DFT results

Crystal; Symmetry; Functional; Shear modulus [GPa]; Young's modulus [GPa]
LiCo2P5O15; Pc; r2SCAN+U; 37; 95